First-principles data

We ran r2SCAN+rVV10 on rhombohedral BaRuF6 in R-3, no. 148 and found that its cell volume per atom is 13.8 Å^3/atom.
We ran r2SCAN+U on monoclinic Li2FeF4 in P21/c, no. 14 and found that its cell volume per atom is 11.5 Å^3/atom.